Calculated properties

wurtzite AlN with Mg on 16.7% of the cation sites and Zr on 16.7% of the cation sites, stress-free, one quasi-random Al32Mg8Zr8N48 cell; r2SCAN+rVV10; average Z*$_{Born}$(N) for directions perpendicular to c -2.69 e; mean Born dynamical charge of N along [0001] or [001] (c axis) -2.87 e